Calculated properties

1. MgFeRhPt(110) (space group F4̄3m), 6.4 Å thick film: HISS calculated energy band gap 0.00 eV
2. MgCdTe2 (space group R3m), (11-20) surface, 11.4 Å film: DFT (LDA) calculated energy band gap 1.76 eV
3. MgAlGaO₄ (space group Cm): DD-RSH-CAM calculated energy band gap 7.18 eV
4. PNF₂ (space group Cmc2₁): PBEsol+D3(BJ) calculated energy band gap 5.78 eV
5. Sc₃RuGa₂Al₂Zn (space group Amm2): HISS calculated energy band gap 0.00 eV
6. BaO (space group P4₂/mnm): DSH calculated energy band gap 4.34 eV [lab value: BaO (Fm-3m): band gap = 3.9 eV]
7. CuZnAs(112̄0) (space group P6₃mc), 4.1 Å thick film: DFT-PBEsol (remark: doubtful: the gap is so narrow that the bands may be crossed or inverted) calculated energy band gap 0.06 eV
8. V2Ru3Ge2 (space group R3m), (11-20) surface, 6.2 Å film: HISS (remark: doubtful) calculated energy band gap 0.26 eV
9. Mn₂Pd₆Ag(100) (space group C2/m), 16.4 Å thick film: DFT-PBEsol (remark: not the ground state) calculated energy band gap 0.00 eV
10. CaLaPdAu, (110) film, about 10 Å thick, with Cu for the outermost Au: DFT-HSE06 calculated energy band gap 0.00 eV
11. YTaGe(100) (space group P4/nmm), 6.0 Å thick film: DFT-PBEsol calculated energy band gap 0.00 eV
12. FeNb₂S₆ (space group C2/m): DFT-HSE06 calculated energy band gap 0.00 eV
13. In₅Sn₆(110) (space group C2/m), 16.2 Å thick film: DFT-HSE06 calculated energy band gap 0.00 eV
14. Ba₂Zn₆In (space group P3̄m1): DFT-r2SCAN calculated energy band gap 0.00 eV
15. Sr₂CaBN₃(110) (space group P4/mmm), 13.0 Å thick film: DFT-r2SCAN calculated energy band gap 1.19 eV
16. Mg₂TaPt₃ (space group P4/mmm): HISS calculated energy band gap 0.00 eV
17. YFBr₂ (space group P6₃/mmc): HSE12s calculated energy band gap 5.22 eV
18. Sn₃SiC₂ (space group P1): DFT-HSE06 calculated energy band gap 0.00 eV
19. Cd4AsSe2I (space group I-42m): DFT (LDA) calculated energy band gap 0.16 eV
20. Ca6Pd5Ag, (010) film, about 15 Å thick ({110} on the underlying cubic axes), with La for the outermost Ca: DFT-HSE06 calculated energy band gap 0.00 eV
21. MgCdHgS₃ (space group Imm2): DFT-HSE06 calculated energy band gap 2.00 eV
22. NbW₂Mo₄(110) (space group I4mm), 11.1 Å thick film: DFT-HSE06 calculated energy band gap 0.00 eV
23. AuGaSe₂(101) (space group P4₂/m), 4.4 Å thick film: HSEsol calculated energy band gap 2.98 eV
24. Ca₄IrZn (space group C2/c): DFT-PBEsol calculated energy band gap 0.00 eV